Calculated properties

PET-OMat-S (machine-learned potential) predicts that Ta3MnFe2 (P4/mmm, #123) has an arithmetic mean of the Voigt and Reuss shear moduli of 75.17 GPa, a Young's modulus E in the Hill approximation of 201.9 GPa, a second-order elastic constant C11 of 329.6 GPa, a second-order elastic constant C12 of 152.3 GPa, a second-order elastic constant C13 of 162.0 GPa and a second-order elastic constant C33 of 314.6 GPa. DFT-r2SCAN predicts that Ga3AlN2As2 (Pm, #6) ((001)-plane biaxial strain: +2%, cell clamped out of plane) has a calculated bandgap of 0.0 eV. DFT-r2SCAN predicts that Ta3Ru3GeSi2 (P-62m) has a density of electronic states g(E) within roughly 0.2 eV on either side of the Fermi level of 0.580 states/eV per atom. MGGAC gives AgBiOSe (P4/nmm) a directionally averaged hole effective mass (harmonic mean) of 0.489 m₀. PBEsol+DMFT predicts that Mn23B6 (Fm-3m, #225) (under an applied pressure of 1.5 GPa) has a largest lasting magnetic moment of any d shell in the paramagnetic regime of 2.517 μB and a largest instantaneous d-shell magnetic moment of 2.973 μB. DFT-r2SCAN gives Ti2W5 (Fmmm) (-1.5% biaxial strain in the (001) plane) a mean atomic volume of 16 Å³/atom. DFT-PBEsol gives Sr3Nb2TiO9 (P-3m1, #164) a second-order elastic constant C33 of 289.6 GPa, a second-order elastic constant C44 of 116.5 GPa, a Hill-averaged Poisson ratio of 0.276, a longitudinal sound velocity vl (polycrystalline) of 7.485 km/s, a transverse elastic wave velocity in the polycrystal of 4.163 km/s and a θD^el of 593.5 K. DFT-PBEsol gives Ca3RhCu (P21/m) (+1.6% biaxial strain in the (100) plane, other dimensions held) (remark: doubtful) a density of electronic states g(E) within roughly 0.2 eV on either side of the Fermi level of 0.369 states/eV per atom.